{"compound": "clean (100)-oriented TiN surface", "system": "reaction RuCpEt(CO)2 → Ru(C5H5)(CO)2* + Et* (RuCpEt(CO)2 = dicarbonyl(cyclopentadienyl)(ethyl)ruthenium) at a full inhibitor layer of butanethiol (bound by BuSH → C4H9S* + ½ H2; 5.6 per nm²), less one molecule per cell,, 1.78 nm² cell", "method": "rev-vdW-DF2//r²SCAN+rVV10", "remark": "not checked against measurements; from a constrained structure, not a true saddle; the inhibitors move aside, over an unknown barrier; the reference layer relaxed to a lower form", "transition-state level, with the zero of energy at the separated reactants [eV]": 3.71, "inhibitor-induced shift in transition-state energy (inhibited minus uninhibited surface, each at its best site) [eV]": 3.77}
{"compound": "pristine Si–Co–Si trilayer-terminated CoSi₂(111)", "system": "reaction [C4H9S]* + HfCl4 → Cl* + [C4H9S]HfCl3 at a full inhibitor layer of butanethiol (bound by BuSH → C4H9S* + H*; 3.6 per nm²), 1.10 nm² cell", "method": "r²SCAN+rVV10", "remark": "not checked against measurements; from a constrained structure, not a true saddle", "transition-state level, with the zero of energy at the separated reactants [eV]": 0.18, "Ea from the adsorbed state [eV]": 0.63}
{"compound": "clean (110) facet of W", "system": "reaction AlEt3 → C6H14Al* + H* (by C-H scission; AlEt3 = triethylaluminium) at a full inhibitor layer of aniline (bound by aniline → C6H6N* + ½ H2; 2.7 per nm²), 1.48 nm² cell", "method": "rev-vdW-DF2//r²SCAN+rVV10", "remark": "not checked against measurements; an unconfirmed saddle; the inhibitors move aside, over an unknown barrier", "transition-state level, with the zero of energy at the separated reactants [eV]": 0.43, "Ea from the adsorbed state [eV]": 1.56, "inhibitor-induced shift in transition-state energy (inhibited minus uninhibited surface, each at its best site) [eV]": 2.35}
{"compound": "clean, unfunctionalized surface of amorphous Al₂O₃", "system": "bis(ethylbenzene)molybdenum adsorbed, 1.11 nm² cell", "method": "transition-state theory on ωB97M-V//r²SCAN+rVV10", "remark": "not checked against measurements; crowded by its periodic images; includes a rearrangement of the surface; one patch of a glass that a learned potential made", "Ea(molecular desorption, 250 °C) in the Arrhenius rate law [eV]": 1.81, "log10 of the rate constant for non-dissociative desorption in s⁻¹ at 150 °C": -2.4, "log10 of the rate constant for non-dissociative desorption in s⁻¹ at 250 °C": 1.7, "log10 of the rate constant for non-dissociative desorption in s⁻¹ at 350 °C": 4.5, "log10 of the rate constant for non-dissociative desorption in s⁻¹ at 450 °C": 6.5}
{"compound": "a-HfO₂ surface terminated by OH (6.7 nm⁻²), with Ru(PhEt)(Et-chd) anchored through Ru to the O of a surface O-H group whose H has moved to the Et-chd ligand", "system": "reaction Ru(PhEt)(Et-chd·H)* + H2 → RuH(PhEt)* + Et-chd·H2, 1.19 nm² cell, gas at 10 Pa", "method": "transition-state theory on HSE06-D3(BJ)//r²SCAN+rVV10", "remark": "not checked against measurements; a lower path may exist; one patch of a glass that a learned potential made; the precursor's own reaction is doubtful; the saddle may be that of another motion", "base-10 logarithm of the per-site net rate in s⁻¹ at 150 °C, assuming no competing reactions": -7.4, "base-10 logarithm of the per-site net rate in s⁻¹ at 250 °C, assuming no competing reactions": -5.3, "base-10 logarithm of the per-site net rate in s⁻¹ at 350 °C, assuming no competing reactions": -3.8, "base-10 logarithm of the per-site net rate in s⁻¹ at 450 °C, assuming no competing reactions": -2.8}
{"compound": "clean (100) facet of Cu", "system": "tricarbonyl(trimethylenemethane)ruthenium adsorbed on a full inhibitor layer of aniline (bound by aniline → C6H6N* + ½ H2; 3.9 per nm²), 1.01 nm² cell", "method": "r²SCAN+rVV10", "d_min(O_molecule–C_inhibitor) [angstrom]": 2.98, "precursor Ru height above the top non-hydrogen atom of the undisturbed layer [angstrom]": 1.7, "net QTAIM (Bader) charge of the adsorbed species [e]": -0.04}
{"compound": "wurtzite CoO(0001) with 5.7 bridging OH per nm² (a model of native cobalt oxide)", "system": "reaction HfCl4 → HfCl3* + Cl* at a full inhibitor layer of butylphosphonic acid (bound by BuPO3H2 → PC4H10O3* + H*; 2.8 per nm²), less one molecule per cell,, 1.40 nm² cell, gas at 10 Pa", "method": "transition-state theory on HSE06-D3(BJ)//r²SCAN+rVV10", "remark": "not checked against measurements; from a constrained structure, not a true saddle; no saddle was found; with estimated vibrations", "log10 of the site-normalised forward rate (s⁻¹) at 250 °C, reverse step neglected": 4.1}
{"compound": "amorphous Si₃N₄ with 4.3 NH₂ and 4.3 NH per 100 Å² of surface", "system": "reaction [C2H4S2]H* + Ru(EtCp)2 → [C2H4S2]Ru(EtCp)* + EtCpH (Ru(EtCp)2 = bis(ethylcyclopentadienyl)ruthenium) at a full inhibitor layer of 1,2-ethanedithiol (bound by ethanedithiol + NH2* → C2H5S2* + NH3; 3.4 per nm²), 1.16 nm² cell, gas at 10 Pa", "method": "transition-state theory on optB88-vdW//r²SCAN+rVV10", "remark": "not checked against measurements; its edge-sharing tetrahedra may be unusually reactive; one patch of a glass that a learned potential made; the reference layer relaxed to a lower form; the slab has a lower form; with estimated vibrations", "common logarithm of the rate coefficient for the reverse process (per second) at 250 °C": 4.8, "log10 of the rate coefficient for desorption of the gaseous product in s⁻¹ at 250 °C": 12.9, "log10 of the probability of reaction per gas-surface collision at 250 °C": -10.6}
{"compound": "O-precovered Mo(110) (θ = 0.5 ML, threefold hollows, 2×1 structure)", "system": "reaction MoO2Cl2 → MoO2Cl* + Cl*, 1.12 nm² cell", "method": "r²SCAN+rVV10", "remark": "its electronic state is in doubt; other bonds change too", "dTS(Mo–Cl) of the bond cleaved in the reaction [angstrom]": 2.77, "lower bound on the magnitude of the imaginary vibrational frequency at the transition state [1/cm]": 76}
{"compound": "(110) face of silicon in which every outermost atom carries one hydrogen atom", "system": "reaction Si-H* + Hf(MeCp)2Me(OMe) → Si-Me* + HfH(MeCp)2(OMe) (Hf(MeCp)2Me(OMe) = methoxo(methyl)bis(methylcyclopentadienyl)hafnium), 1.25 nm² cell", "method": "rev-vdW-DF2//r²SCAN+rVV10", "remark": "r2SCAN+rVV10 missed its lab check on barriers", "Ea from the adsorbed state [eV]": 2.02, "transition-state level, with the zero of energy at the separated reactants [eV]": 1.45}
{"compound": "clean (0001) facet of Ru", "system": "tricarbonyl(trimethylenemethane)ruthenium adsorbed on a full inhibitor layer of (tert-butyl)(dimethylamino)dimethylsilane (bound by SiMe2(tBu)(NMe2) → SiC8H20N* + ½ H2; 1.9 per nm²), 1.57 nm² cell", "method": "r²SCAN+rVV10", "remark": "not checked against measurements; it binds more strongly between the inhibitors", "ΔE_ads for the molecularly adsorbed state (negative = stable) [eV]": -0.63}
{"compound": "amorphous SiO₂ film surface with an areal OH density of 4.1/nm²", "system": "reaction [C2H3O2]* + CoCp(CO)2 → [C2H3O2]Co(C5H5)(CO)* + CO (CoCp(CO)2 = dicarbonyl(cyclopentadienyl)cobalt) at a full inhibitor layer of acetic acid (bound by AcOH + OH* → C2H3O2* + H2O; 3.4 per nm²), 1.45 nm² cell, gas at 10 Pa", "method": "transition-state theory on HSE06-D3(BJ)//r²SCAN+rVV10", "remark": "not checked against measurements; an unconfirmed saddle; its electronic state is in doubt; one patch of a glass that a learned potential made; the slab has a lower form; with estimated vibrations", "base-10 logarithm of the per-site net rate in s⁻¹ at 150 °C, assuming no competing reactions": -14.3, "base-10 logarithm of the per-site net rate in s⁻¹ at 250 °C, assuming no competing reactions": -11.6, "base-10 logarithm of the per-site net rate in s⁻¹ at 350 °C, assuming no competing reactions": -9.8}